Computed values

bare Ni(111), ordered monolayer of the phosphonic acid C12H11O3P (R-PO(OH)2 → RPO3H* + ½ H2, R = biphenyl-4-yl), 4.81 molecules per nm², 2 per cell | rev-vdW-DF2 (remark: not checked against measurements; uncertain by about 0.2 μB) | change in the ferromagnetic slab's spin moment on coating: 0.2 μB per molecule